DFT results

otherwise H-covered Si(110), band of the antisymmetric deformation of SiH3 bonded to Si (2 modes per cell) at the reacting site after the step SiH3Cl(g) → SiH3* + Cl* (at two bonded surface atoms (bare Si and bare Si)), 1.3 nm² cell; PBEsol (remark: the product may have lower forms); intensity-weighted band center in the harmonic approximation 882 cm^-1
α-cristobalite SiO₂(101) surface with 4.9 single silanol groups per nm², band of the skeletal bend at CH bonded to two C and Hf (the lower in wavenumber of 2 such; 2 modes per cell) at the reacting site after the step O-H* + HfCp(NMe2)3 → O-Hf(C5H5)(NMe2)2* + HNMe2, cell area 1.6 nm²; rev-vdW-DF2 (remark: such values missed their lab check in r2SCAN+rVV10; the product may have lower forms); intensity-weighted band center in the harmonic approximation 607 cm^-1
β-Si₃N₄, C-C pair (C_Si–C_Si), charge +1, Cs symmetry, local vibrational mode: the highest of 5, mainly a stretch of N-C; RPBE at r2SCAN's lattice; harmonic vibrational frequency 1299 cm^-1